Calculated properties

a-SiO₂ (4.1 OH/nm²), reaction O-H* + Ru(acac)3 → O-Ru(acac)2* + Hacac (Ru(acac)3 = tris(acetylacetonato)ruthenium) at a full inhibitor layer of (dimethylamino)trimethylsilane (bound by SiMe3(NMe2) + H* → SiC3H9* + C2H7N; 2.8 per nm²), less one molecule per cell,, 1.45 nm² cell | r2SCAN+rVV10 (remark: not checked against measurements; one patch of a glass that a learned potential made; the slab has a lower form) | adsorbed-product state energy with respect to the isolated reactants 0.05 eV | net reaction energy with reactants and products at infinite separation 0.48 eV
amorphous InGaZnO4 of low density (5.24 g/cm³), O atom (bonded to 1 In, 1 Ga and 2 Zn; 2.70 Å from the defect) at an O vacancy (charge +2; the missing O was bonded to 1 In, 1 Ga and 2 Zn; nearest metals In at 2.3 Å, Zn at 2.4 Å, Zn at 2.5 Å, Ga at 2.8 Å and Zn at 3.4 Å) | LAK on r2SCAN geometries (remark: such values missed their lab check; a learned potential made the glass) | C_Q (e²qQ/h) of ¹⁷O 4.04 MHz